DFT results

| formula | system | theory | remark | log10 of the uptake rate ratio of Ru(0001) to Si3N4 at 150 °C | log10 of the uptake rate ratio of Ru(0001) to Si3N4 at 250 °C | log10 of the uptake rate ratio of Ru(0001) to Si3N4 at 350 °C |
|---|---|---|---|---|---|---|
| bare Ru(0001) vs. amorphous Si3N4, NH2 and NH densities 4.3 and 4.3 nm⁻² | initial uptake of tricarbonyl(2,3-dimethylbutadiene)ruthenium after the inhibitor bis(dimethylamino)dimethylsilane (100 Pa; a full layer wherever it stays), P_prec = 10 Pa | transition-state theory on optB88-vdW//r2SCAN+rVV10 (no better than guessing on published processes) | r2SCAN+rVV10 missed its lab check on sticking probabilities; first steps on ideal surfaces, not a film's selectivity; one patch of a glass that a learned potential made; the slab has a lower form; this approach missed its lab check on selectivity; uptake on Ru(0001) may be too high | -1.2 | -1.4 | -1.5 |